Q: What does DFT (PBE) give for an isolated sheet of BSb?
A: The average in-plane Young's modulus Y2D is 87.72 N/m.

Task: estimate the DFT (r2SCAN) result for SbAlP2 [P-4m2].
Answer: density of states within about 0.2 eV of the Fermi energy 0.308 states/eV per atom and Fermi velocity averaged over the Fermi surface 5.199 10⁵ m/s

Task: estimate the PBE+D3(BJ) result for Hf5S6Se2Te2 [Cm].
Answer: heat of formation -1.4 eV per atom

Task: estimate the DFT (PBEsol) result for SrTiI2 [P-3m1] (on the lattice of SrZrI2).
Answer: magnetization M 0.1 μB per atom

Q: What does DFT (r2SCAN) give for ZnIn2PbO6 [P-6m2]?
A: The average volume per atom is 13 A^3/atom.

Q: What does DFT (PBE) give for Ga3AlAs4 [Pm]?
A: The theoretical band gap is 0.8 eV.
Experiment gives Ga0.75Al0.25As (alloy, F-43m) a band gap of 1.81 eV (film, 300 K, direct, reflectivity).

Q: What does DFT (PBEsol) give for VIr2NbO8 [Pm]?
A: The average volume per atom is 11 A^3/atom.

Task: estimate the mBJ result for MgSnZn2O4 [P-42m].
Answer: theoretical direct band gap 1.679 eV

Task: estimate the DFT (PBE) result for CaSrSn2O6 [P4/mmm].
Answer: theoretical band gap 1.2 eV

Q: What does optB88-vdW give for NiAs-type TiS (+0.5% uniaxial strain along [0001])?
A: The theoretical band gap is 0.0 eV.

Q: What does DFT (PBEsol) give for CdMn2Te3 [P3m1] (+2% uniaxial strain along [0001], other dimensions held)?
A: The magnetization M is 0.0 μB per atom.

Task: estimate the PBE+D3(BJ) result for ReSTe [R3m].
Answer: density of states within about 0.2 eV of the Fermi energy 0.751 states/eV per atom and Fermi velocity averaged over the Fermi surface 3.188 10⁵ m/s

Task: estimate the MACE-MPA-0 (machine-learned potential) result for Cs2Mg3N2Se [P6/mmm].
Answer: elastic modulus C44 1.86 GPa

Task: estimate the DFT (PBE) result for RhGe [Pnma].
Answer: density of states within about 0.2 eV of the Fermi energy 0.480 states/eV per atom

Q: What does DFT (r2SCAN) give for LaTaO4 [P-4m2] (remark: doubtful: it includes the strain energy of another functional's geometry)?
A: The heat of formation is -3.2 eV per atom.

Task: estimate the DFT (PBE) result for BaSrMn2O6 [P-6m2] (no spin).
Answer: unit cell dimension a 5.617 angstrom, cell parameter along the c axis 4.769 angstrom, density ρ 5.490 g/cm^3 and average nearest-neighbor distance 2.075 angstrom